When polar orthorhombic (Pca21) HfO2 with Ti on 6.25% of the cation sites ((111) film at +2% biaxial strain, one quasi-random Hf30Ti2O64 cell, single domain, axis 1 the long one and 3 along the polarization as counted from fluorite) is calculated with r²SCAN (remark: not checked against measurements), the effective d33 of a film clamped by its substrate, along the film normal is -1.88 pm/V.